compound, symmetry, case, theory, result
thortveitite-type Y2Si2O7, -, "(110) surface, thickness t = 10.8 Å", PBE, average nearest-neighbor distance 1.746 Å; distance between the top and bottom atomic planes of the slab 9.688 Å; shortest nearest-neighbor distance 1.626 Å
tetragonal ordered In0.5Ga0.5N, "I-42d, #122", "(110) surface, thickness t = 6.8 Å", PBE, E_vac − E_CBM 4.58 eV
tetragonal TiCo2InN, "P4/mmm, #123", -, PBE, magnetic moment per atom 0.50 μB per atom
cubic Cd2Ta2O7, "Fd-3m, #227", "Li on the Cd site (LiCd), sublattice concentration 1/8", PBE, net spin magnetization integrated over the cell 0.999 μB; maximum site-projected spin moment 0.660 μB
tetragonal Pb4SnS3Te2, "I4mm, #107", "(010) surface, thickness t = 12.5 Å", PBE, ionisation energy 3.97 eV
PtZn2, Fm-3m, "neutral Pt vacancy, 24-atom cell", r²SCAN, DOS near EF (about ±0.4 eV) 0.317 states/eV per atom
orthorhombic ordered Ge0.25Si0.75O2, "Cmmm, #65", "Ga on the Si site (GaSi) (site 1 of 2), sublattice concentration 1/6", PBEsol, calculated maximum bandgap in the neighbourhood of the Fermi energy 3.628 eV; calculated energy separation between the highest filled and lowest empty states 0.000 eV
Ag2Al3, -, "(001) film, around 10 Å in thickness, indices relative to the ordered structure's axes, outermost Al exchanged for In", PBE, work function φ 4.05 eV